Calculated properties

compound & space group & case & theory & remark & result & expt. \\
\hline
cubic MnRuRhGe & F$\bar{4}$3m, cubic & under biaxial strain of -3% in the (001) plane, other dimensions fixed & MACE-MPA-0 (machine-learned potential) & - & energy relative to the unstrained cell 43.15 meV/atom; mean in-plane stress, positive in tension -17.89 GPa & - \\
trigonal CsAlAsH & P3m1, trigonal & ε$_{biax}$ = +2.4% in the (0001) plane & SCAN & - & mean electron effective mass 0.18 electron masses & - \\
4H-ZnSe & P6$_{3}$mc, hexagonal & starting from P63mc structure 2 & DFT (PBEsol) & - & calculated band gap 1.26 eV & ZnSe (F-43m): band gap = 2.69 eV (bulk, UV-Vis absorption) \\
trigonal ordered Ga$_{0.5}$Al$_{0.5}$P$_{0.25}$As$_{0.75}$ & P3m1, trigonal & uniaxial strain ∥ [0001]: -1% & HSE06 hybrid DFT & - & calculated smallest direct gap 1.820 eV; hole mass (harmonic mean over directions) 0.242 m_e; energy relative to the unstrained cell 1.084 meV/atom; uniaxial stress, positive in tension -1.561 GPa & - \\
Mg4AlGaO7 & P63/mmc & - & r2SCAN meta-GGA & - & volume 10.9 Å³ per atom & - \\
orthorhombic AgCu$_{4}$Mg$_{3}$Zn & Fmm2, orthorhombic & - & r2SCAN meta-GGA & doubtful: the k-mesh, or the interpolation on it, may be too coarse & density of states within about 0.2 eV of the Fermi level 0.275 states/eV per atom & - \\
cubic Sr$_{3}$SnS$_{4}$ & Pm$\bar{3}$m, cubic & - & r2SCAN meta-GGA & - & calculated smallest direct gap 0.676 eV & - \\
hexagonal CoWAs$_{2}$ & P6$_{3}$/mmc, hexagonal & - & PET-OMat-S (machine-learned potential) & - & volume 15.2 Å³ per atom & - \\